AlPdSm in #62 was studied in DFT (r2SCAN), where its mean Bader basin volume (Sm) equals 19.2 Å³, its mean Bader basin volume (Pd) equals 28.8 Å³ and its mean Bader basin volume (Al) equals 13.5 Å³.
CrPbAsO6 in #149 was studied in r²SCAN+U, where its mean Bader basin volume (Pb) equals 20.7 Å³, its mean Bader basin volume (Cr) equals 6.4 Å³, its mean Bader basin volume (As) equals 5.9 Å³ and its mean Bader basin volume (O) equals 13.2 Å³.
Within DFT (r2SCAN), Al2FeZr6H10 in #190 is found to have a mean Bader basin volume (Zr) of 14.8 Å³, a mean Bader basin volume (Fe) of 11.9 Å³, a mean Bader basin volume (Al) of 23.3 Å³ and a mean Bader basin volume (H) of 5.5 Å³.
Within DFT (r2SCAN), Au2YLaSi2 in #164 is found to have a mean Bader basin volume (La) of 22.1 Å³, a mean Bader basin volume (Y) of 15.2 Å³, a mean Bader basin volume (Au) of 26.8 Å³ and a mean Bader basin volume (Si) of 20.4 Å³.
Y2Pd3GaAl4 in P-4m2 was studied in DFT (r2SCAN), where its mean Bader basin volume (Y) equals 16.3 Å³, its mean Bader basin volume (Pd) equals 30.1 Å³, its mean Bader basin volume (Ga) equals 22.9 Å³ and its mean Bader basin volume (Al) equals 9.8 Å³.
Within DFT (r2SCAN), Sc2Ir3Al9 in Cmcm is found to have a mean Bader basin volume (Sc) of 11.8 Å³, a mean Bader basin volume (Ir) of 39.1 Å³ and a mean Bader basin volume (Al) of 9.0 Å³.
ZnRu4Zr5 in #123 was studied in DFT (r2SCAN), where its mean Bader basin volume (Zr) equals 13.7 Å³, its mean Bader basin volume (Ru) equals 21.9 Å³ and its mean Bader basin volume (Zn) equals 19.3 Å³.
Within DFT (r2SCAN), IrPdZnGa in P4mm is found to have a mean Bader basin volume (Ir) of 18.3 Å³, a mean Bader basin volume (Pd) of 16.3 Å³, a mean Bader basin volume (Zn) of 10.5 Å³ and a mean Bader basin volume (Ga) of 10.4 Å³.
Within DFT (r2SCAN), KEu2F8 in C2/m is found to have a mean Bader basin volume (K) of 19.1 Å³, a mean Bader basin volume (Eu) of 13.4 Å³ and a mean Bader basin volume (F) of 14.2 Å³.
Hf3Zr3AuSb2 in P-62m was studied in DFT (r2SCAN), where its mean Bader basin volume (Hf) equals 17.7 Å³, its mean Bader basin volume (Zr) equals 18.1 Å³, its mean Bader basin volume (Au) equals 27.9 Å³ and its mean Bader basin volume (Sb) equals 30.7 Å³.
Within DFT (r2SCAN), Al3ZnSc2 in #25 is found to have a mean Bader basin volume (Sc) of 12.2 Å³, a mean Bader basin volume (Zn) of 23.7 Å³ and a mean Bader basin volume (Al) of 19.9 Å³.
Within DFT (r2SCAN), UIrGe2 in Immm is found to have a mean Bader basin volume (U) of 20.9 Å³, a mean Bader basin volume (Ir) of 21.4 Å³ and a mean Bader basin volume (Ge) of 17.4 Å³.
K2SnI2Cl2 in C2/m was studied in r²SCAN+rVV10, where its mean Bader basin volume (K) equals 22.3 Å³, its mean Bader basin volume (Sn) equals 24.0 Å³, its mean Bader basin volume (I) equals 53.1 Å³ and its mean Bader basin volume (Cl) equals 36.7 Å³.
MnCr2B2 in #127 was studied in DFT (r2SCAN), where its mean Bader basin volume (Cr) equals 8.9 Å³, its mean Bader basin volume (Mn) equals 9.8 Å³ and its mean Bader basin volume (B) equals 8.7 Å³.
Within DFT (r2SCAN), BiBaO3 in #12 is found to have a mean Bader basin volume (Ba) of 23.8 Å³, a mean Bader basin volume (Bi) of 16.5 Å³ and a mean Bader basin volume (O) of 14.9 Å³.
Within DFT (r2SCAN), CaAgO2 in Cmme is found to have a mean Bader basin volume (Ag) of 15.8 Å³, a mean Bader basin volume (Ca) of 11.4 Å³ and a mean Bader basin volume (O) of 13.0 Å³.
SnRh2Ac in #166 was studied in DFT (r2SCAN), where its mean Bader basin volume (Ac) equals 25.6 Å³, its mean Bader basin volume (Rh) equals 22.1 Å³ and its mean Bader basin volume (Sn) equals 21.9 Å³.
Bi4Mg2Ba3 in #12 was studied in r²SCAN+rVV10, where its mean Bader basin volume (Ba) equals 30.4 Å³, its mean Bader basin volume (Mg) equals 8.9 Å³ and its mean Bader basin volume (Bi) equals 53.7 Å³.
Within DFT (r2SCAN), AgCa2SbS4 in #42 is found to have a mean Bader basin volume (Ag) of 20.6 Å³, a mean Bader basin volume (Ca) of 13.3 Å³, a mean Bader basin volume (Sb) of 21.4 Å³ and a mean Bader basin volume (S) of 28.6 Å³.
Mn2NbTi in #123 was studied in DFT (r2SCAN), where its mean Bader basin volume (Ti) equals 10.0 Å³, its mean Bader basin volume (Nb) equals 14.3 Å³ and its mean Bader basin volume (Mn) equals 15.3 Å³.
FeP4 in #15 was studied in DFT (r2SCAN), where its mean Bader basin volume (Fe) equals 10.2 Å³ and its mean Bader basin volume (P) equals 15.6 Å³.
C12H12CoN10O10S2 in #2 was studied in r²SCAN+rVV10, where its mean Bader basin volume (Co) equals 9.3 Å³, its mean Bader basin volume (C) equals 10.1 Å³, its mean Bader basin volume (O) equals 16.3 Å³, its mean Bader basin volume (N) equals 10.9 Å³, its mean Bader basin volume (H) equals 5.2 Å³ and its mean Bader basin volume (S) equals 4.5 Å³.
Within DFT (r2SCAN), CrZrMg in #129 is found to have a mean Bader basin volume (Mg) of 18.7 Å³, a mean Bader basin volume (Zr) of 24.1 Å³ and a mean Bader basin volume (Cr) of 16.3 Å³.
Within DFT (r2SCAN), Pd5ScS in #123 is found to have a mean Bader basin volume (Sc) of 9.8 Å³, a mean Bader basin volume (Pd) of 17.1 Å³ and a mean Bader basin volume (S) of 14.4 Å³.
Within DFT (r2SCAN), AlSiAs3 in #62 is found to have a mean Bader basin volume (Al) of 7.0 Å³, a mean Bader basin volume (Si) of 13.2 Å³ and a mean Bader basin volume (As) of 27.2 Å³.
Ni9Mg2Sr in #166 was studied in DFT (r2SCAN), where its mean Bader basin volume (Sr) equals 15.3 Å³, its mean Bader basin volume (Mg) equals 5.9 Å³ and its mean Bader basin volume (Ni) equals 14.9 Å³.
Within DFT (r2SCAN), PdMnYSi2 in #119 is found to have a mean Bader basin volume (Y) of 15.2 Å³, a mean Bader basin volume (Mn) of 12.8 Å³, a mean Bader basin volume (Pd) of 20.0 Å³ and a mean Bader basin volume (Si) of 18.4 Å³.
Mg6La2Ca in #191 was studied in DFT (r2SCAN), where its mean Bader basin volume (Ca) equals 18.0 Å³, its mean Bader basin volume (La) equals 32.1 Å³ and its mean Bader basin volume (Mg) equals 28.3 Å³.
Within DFT (r2SCAN), NiCo5 in #189 is found to have a mean Bader basin volume (Co) of 10.6 Å³ and a mean Bader basin volume (Ni) of 10.8 Å³.
VNiAsO6 in #163 was studied in r²SCAN+U, where its mean Bader basin volume (Ni) equals 9.2 Å³, its mean Bader basin volume (V) equals 6.1 Å³, its mean Bader basin volume (As) equals 5.7 Å³ and its mean Bader basin volume (O) equals 11.3 Å³.
Al2Ga2Sr in #139 was studied in DFT (r2SCAN), where its mean Bader basin volume (Sr) equals 19.7 Å³, its mean Bader basin volume (Ga) equals 26.8 Å³ and its mean Bader basin volume (Al) equals 17.7 Å³.
monoclinic RbH2PO4 in #11 was studied in DFT (r2SCAN), where its mean Bader basin volume (Rb) equals 26.6 Å³, its mean Bader basin volume (H) equals 1.2 Å³, its mean Bader basin volume (P) equals 2.9 Å³ and its mean Bader basin volume (O) equals 18.1 Å³.